DFT results

C1 Se2 Ti2 (I4/mmm) (in the Ti₂CS₂ lattice) was studied in rev-vdW-DF2, where its density of electronic states g(E) within roughly 0.2 eV on either side of the Fermi level equals 0.508 states/eV per atom.
Mo2 Nb2 W1 (C2/m) (+1.2% strain applied along the [010] axis) was studied in PW91, where its density of electronic states g(E) within roughly 0.2 eV on either side of the Fermi level equals 0.537 states/eV per atom.